Task: estimate the DFT (r2SCAN) result for tetragonal CaY$_2$Ag (space group P4mm).
Answer: spectral width of the indefinite-permittivity range 0.00 eV and avg. Im ε$_{inter}$ for λ from 800 to 2500 nm 32

Task: estimate the DFT (r2SCAN) result for trigonal Ca$_2$Pd$_3$AuIn$_2$ (space group P3m1).
Answer: spectral width of the indefinite-permittivity range 0.00 eV and avg. Im ε$_{inter}$ for λ from 800 to 2500 nm 29

Task: estimate the DFT (r2SCAN) result for monoclinic Y$_3$Al$_4$Ge$_2$ (space group C2/m).
Answer: spectral width of the indefinite-permittivity range 0.00 eV and avg. Im ε$_{inter}$ for λ from 800 to 2500 nm 23

Task: estimate the DFT (r2SCAN) result for SrAu4Ga2Sn (space group R-3m).
Answer: spectral width of the indefinite-permittivity range 0.16 eV and avg. Im ε$_{inter}$ for λ from 800 to 2500 nm 38

Q: What does DFT (r2SCAN) give for YFe4B (space group P6/mmm)?
A: The spectral width of the indefinite-permittivity range is 0.00 eV and the avg. Im ε$_{inter}$ for λ from 800 to 2500 nm is 38.

Q: What does DFT (r2SCAN) give for tetragonal Ni$_9$Ge$_2$S$_2$ (space group I$\bar{4}$m2)?
A: The spectral width of the indefinite-permittivity range is 0.00 eV and the avg. Im ε$_{inter}$ for λ from 800 to 2500 nm is 50.

Q: What does DFT (r2SCAN) give for orthorhombic LaRhIrAl$_5$ (space group Imm2)?
A: The spectral width of the indefinite-permittivity range is 0.00 eV and the avg. Im ε$_{inter}$ for λ from 800 to 2500 nm is 34.

Task: estimate the DFT (r2SCAN) result for tetragonal BaAu$_2$SnSi (space group P4/nmm).
Answer: spectral width of the indefinite-permittivity range 0.00 eV and avg. Im ε$_{inter}$ for λ from 800 to 2500 nm 20

Q: What does DFT (r2SCAN) give for Sr2LaZn (space group P4mm)?
A: The spectral width of the indefinite-permittivity range is 0.00 eV and the avg. Im ε$_{inter}$ for λ from 800 to 2500 nm is 34.

Q: What does DFT (r2SCAN) give for tetragonal LaPd$_4$In$_6$ (space group I$\bar{4}$2m)?
A: The spectral width of the indefinite-permittivity range is 0.00 eV and the avg. Im ε$_{inter}$ for λ from 800 to 2500 nm is 34.

Q: What does r²SCAN+rVV10 give for Zr5P2S4 (space group R-3m)?
A: The spectral width of the indefinite-permittivity range is 0.00 eV and the avg. Im ε$_{inter}$ for λ from 800 to 2500 nm is 30.

Task: estimate the DFT (r2SCAN) result for rhombohedral Au$_3$In$_3$Sb (space group R$\bar{3}$).
Answer: spectral width of the indefinite-permittivity range 0.00 eV and avg. Im ε$_{inter}$ for λ from 800 to 2500 nm 67